DFT results

ordered Ba0.5Ca0.5Au in P4/mmm, (110) slab, slab thickness = 8.0 Å | DFT-HSE06 (remark: doubtful: it includes the strain energy of another functional's geometry) | E_surf 0.49 J/m²
HgScRbBr6 in P312 | PET-OMAD-S (machine-learned potential) | heat of formation -1.44 eV per atom
Ni2AgAl3 in P4/mmm, (110) surface, 6.1 Å film | DFT (LDA) (remark: doubtful: it includes the strain energy of another functional's geometry) | E_surf 1.77 J/m²
SrO3 in Aea2 | DFT-r2SCAN | D_calc 3.934 g/cm^3 | mean nearest-neighbor separation 1.726 Å | lattice parameter a 5.883 Å | unit-cell parameter b 6.540 Å | unit-cell edge length c 5.951 Å | average distance from O to the nearest atom 1.462 Å